Computed values

Compound, System, Theory, Result
otherwise H-covered Si(001)-2×1, "reaction Ga(CH3)2* + H* → GaCH3* + CH4(g) (elimination from an adsorbed fragment; the group's CH3 leaves with the other site's H, and its Ga atom bonds to that site) at neighbouring atoms of two dimers in one row (Si-Ga(CH3)2 and Si-H), 2.36 nm² cell", r²SCAN+rVV10, TS bond length of the new C-H bond 1.48 Å; TS bond length of the new Ga-Si bond 2.90 Å; saddle-point distance R(Ga···C) of the bond broken in the reaction 2.19 Å; saddle-point distance R(Si···H) of the bond broken in the reaction 1.93 Å; lower bound on the imaginary frequency of the transition state 1313 cm⁻¹
gas-phase ligand exchange TiH2CpCl + SiH4 → TiH3Cp + SiH3Cl, -, ωB97X-D3(BJ), r(Ti–Cl) of the reacting bond in the first reactant 2.20 Å; MBO of the reacting Ti–Cl bond in reactant 1 1.08; Hirshfeld atomic charge on titanium in reactant 1 0.34 e; length of the silicon–hydrogen bond that reacts in the second reactant 1.48 Å; Mayer bond index for the Si-H bond that reacts in the second reactant 0.96; Hirshfeld charge of the silicon atom in the second reactant 0.29 e